Computed values

formula & space group & method & remark & formation energy [eV/atom] \\
\hline
trigonal Hf$_3$Ta$_2$S$_6$Se$_4$ & P3m1 & LDA & doubtful: it includes the strain energy of another functional's geometry & -1.32 \\
trigonal GeSi$_3$O$_8$ & P3m1 & revTPSS & doubtful: it includes the strain energy of another functional's geometry & -2.49 \\
AuGaS2 & P3m1 & r2SCAN & doubtful: it includes the strain energy of another functional's geometry & -0.31 \\
monoclinic TaNbO$_5$ & Pm & PBEsol & doubtful: it includes the strain energy of another functional's geometry & -2.92 \\